DFT results

* aqueous species Ti(C6H4O2)(OH)(H2O)4⁺, pentagonal bipyramidal, singlet, ligand bound by 2 phenolic O; ligand, in any protonation state: catecholate: ωB97M-V/SMD//B3LYP-D4 with no outer waters lowest Wiberg bond order from Ti to the ligand's phenolic O 0.79, highest Wiberg bond order from Ti to the ligand's phenolic O 0.80, Wiberg index for the titanium–hydroxide bond 1.02, minimum titanium–water Wiberg bond index 0.25, highest Wiberg bond index (WBI) between Ti and a coordinated water molecule 0.32
* hydrogen interstitial (H_i) in amorphous In-Si oxide with In:Si = 14:1, Fermi level at the conduction band edge, relative to ½H2: DD-PBE0 (remark: a learned potential made the glass; not checked against measurements) standard deviation over samples of the lowest formation energy among all sites, charge +1 0.14 eV, SD over samples of E_f at the most stable site (q = -1, hydride only at q = -1) 0.32 eV
* an extra Ni atom in amorphous silicon oxycarbide with 9% C and no H, charge +1, Fermi level at mid-gap, mean over cells' lowest sites: r2SCAN+rVV10 on r2SCAN geometries (remark: not checked against measurements; the glass is a bond-switching model) formation energy in the Ni-rich limit (bulk Ni reference) 2.32 eV, solution energy relative to a free Ni atom -2.53 eV
* GaN(10-10) surface passivated with one fluorine atom on every top-layer gallium and one hydrogen atom on every top-layer nitrogen, etch step *Ga + *NH2 + HF(g) → *Ga-F + NH3(g) (HF turning NH2 into NH3; once the site has reacted with 1 HF), lateral cell size: 0.99 nm²: r2SCAN+rVV10 (remark: the saddle covers only a later part of the step) zero-point vibrational energy (ZPVE) correction to the barrier height from the adsorbed state -0.04 eV, ΔZPE (separated reactants → TS) 0.04 eV
* MgZnO2 (Pmc21) with F on 6.25% of the O sites (2.6×10²¹ cm⁻³), ordered alloy, periodic array of neutral dopants, site beside 2 Mg and 2 Zn, at the undoped r2SCAN lattice, site symmetry m, no spin-orbit coupling: r2SCAN meta-GGA (remark: not checked against measurements; another form is close in energy, and other methods may prefer it) number of conduction-band electrons per donor 1
* CuAu-type InGaAs2, defect pair of a missing In atom and Si replacing In, atomically ordered alloy, global-minimum geometry for each charge state q: HSE06 hybrid DFT (remark: not checked against measurements) lowest eigenvalue of the elastic dipole tensor in charge state -1, with the Fermi level at the VBM (positive for lattice expansion) -23.3 eV, median eigenvalue of Pij for q = -1 and EF = Ev (positive = lattice expansion) -13.6 eV, elastic dipole tensor, max. principal value (q = -1, EF at VBM, > 0 for expansion) -13.3 eV
* inverse spinel Zn2SnO4 (P4_122), Co replacing Sn: HSE06 hybrid DFT (remark: a charge may not be stable; less sure for a partly filled d or f shell; the host's gap may be too narrow; this method missed its lab check) (0/-) defect level above the top of the valence band 1.59 eV, (0/-) defect level below the bottom of the conduction band 1.72 eV
* NH2/NH-terminated β-Si3N4(0001) (6.0 NH2 nm⁻², 6.0 NH nm⁻²), band of the Si-N stretch of NH2 bonded to Si (mixed with the motion of the slab's own bonds; 6 modes per cell) at the reacting site before the step N-MoF5* + N2H4 → N-MoF4(NHNH2)* + HF (earlier: MoF6 binds at N-H and loses F as HF; one surface proton had also moved), slab model with a cell area of 1.5 nm²: rev-vdW-DF2 d_avg of the bonds involved in the stretching mode 1.726 Å
* the reaction CHC(C)O* → CCO* + CH* on Ir(100): rev-vdW-DF2 (remark: not checked against measurements) ΔE_rxn (species adsorbed separately) -1.02 eV
* amorphous mixed oxide of indium, gallium and zinc in the atomic proportions 2:1:1, O atom (neighbours Ga at 1.82 Å (which has 4 O), In at 2.25 Å (6 O), In at 2.31 Å (6 O), In at 2.39 Å (6 O); 2.19 Å from the defect) at an O vacancy (charge +2; the missing O was bonded to 2 In and 1 Ga; nearest metals In at 2.0 Å, In at 2.3 Å, Ga at 2.5 Å, In at 3.1 Å and In at 3.4 Å), smeared by 1 eV, energy axis anchored to the peak position measured for ZnO: LAK with a full core hole on r2SCAN geometries (remark: not checked against measurements; a learned potential made the glass; includes a lasting rearrangement of the glass) σ_peak (O K-edge absorption, 1st of 3 peaks) 1.14 Mb, X-ray absorption cross-section σ at the 2nd of 3 O K-edge peaks 0.82 Mb, O K-edge XAS peak height (absolute cross section, 3rd of 3 peaks) 0.40 Mb
* NH3 on η2-CuAl(001) with mixed Al/Cu termination (cell axes ordered b < c < a): rev-vdW-DF2 (remark: this method missed its lab check on binding energies) adsorption Gibbs free energy ΔG_ads(T, p) at T = 200 °C and p = 10 Pa, harmonic approximation 0.03 eV, adsorption Gibbs free energy ΔG_ads(T, p) at T = 300 °C and p = 10 Pa, harmonic approximation 0.25 eV, adsorption Gibbs free energy ΔG_ads(T, p) at T = 400 °C and p = 10 Pa, harmonic approximation 0.47 eV
* cubic Y2O3, defect pair of Zr replacing Y and Ca replacing Y, charge +1, spin 1/2, on the Y site with 6 O at a mean 2.28 Å and the Y site with 6 O at a mean 2.28 Å, about C1 symmetry, nucleus: O with 4 Y at 2.22 to 2.37 Å, 2.98 Å from the atom with the most spin: HSE06 hybrid DFT p-orbital spin population in the atom's PAW sphere 0.039 electrons